At the r2SCAN on HSE06 geometries level, Bi on Ge's site next to P on Ge's site in diamond-cubic Ge (Fd-3m) (at the measured lattice, charge +1, spin 1/2, about Cs symmetry) (remark: this charge is never the stable one) shows a total spin population on the Bi atoms of 0.11 electrons, a total spin population on the Ge atoms of 0.66 electrons and a total spin population on the P atoms of 0.23 electrons. At the r2SCAN on HSE06 geometries level, Bi_Zn in wurtzite zinc(II) oxide (spin-1/2 defect with charge +2 in a roughly C_3v configuration) shows a total spin population on the Bi atoms of 0.13 electrons, a total spin population on the O atoms of 0.79 electrons and a total spin population on the Zn atoms of 0.07 electrons.